Compound	Space group	Functional	net spin moment [μB/atom]
BaMg4SnAs2	R-3m	vdW-DF-cx	0.00
LiPbF3	Pnma	r²SCAN+rVV10	0.00
AsCl9	P-1	r²SCAN+D4	0.00
Li3CaLa2Tl3	Amm2	r²SCAN	0.00